Calculated properties

Crystal; Space group; Functional; Remark; Calculated bandgap energy [eV]
K₃Pu₂ZrS₆; C2/m, No. 12; HSE06; -; 0.00
Tl₃U₃ZrS₈; R3̄m, No. 166; r2SCAN+rVV10; -; 0.00
LiLaEuSe₃; C2/m, No. 12; HSE06; -; 1.03
Ba₅Au₃; C2/m, No. 12; r2SCAN; -; 0.00
Pt3In2Ga2; C2/m; r2SCAN; -; 0.00
C₁₉H₁₁NO₂RuS; P1̄, No. 2; HSE06; -; 3.22
C26H28CoN2O10; P-1; HSE06; -; 3.99
Li3PmTm2Te6; C2/m; HSE06; 4f levels left out; 1.54